Calculated properties

Crystal; Space group; Case; Functional; Result
KCuO (potassium copper oxide); F-43m; constrained to the KNaO lattice; PBE; "average nearest-neighbor distance 2.643 Å; average Cu-site bond length (4 nearest neighbors) 2.643 Å"
Ti4CrN5 (titanium chromium nitride); I4/m; -; PBEsol; net magnetic moment μ 0.15 μB per atom
wolframite-type TaGaO4; P2/c; -; PBEsol; "G_H 89.25 GPa; Young's modulus (Voigt–Reuss–Hill average) 234.7 GPa; VRH Poisson's ratio 0.315; polycrystalline longitudinal elastic wave velocity v_l 6.356 km/s; isotropic aggregate V_S 3.302 km/s"
Eu2SnTiO6 (europium tin titanium oxide); P4/mmm; -; LDA; largest local magnetic moment (spin contribution) 6.656 Bohr magnetons